Computed values

Compound; Symmetry; System; Functional; Remark; E_surf [J m⁻²]
TaWO4(0 1 0) surface; #65; 7.1 Å thick film; DFT-LDA; doubtful: it includes the strain energy of another functional's geometry; 1.6
O3-type sodium cobalt oxide(11-20) surface; -; 5.9 Å thick film; PW91; doubtful: it includes the strain energy of another functional's geometry; 1.5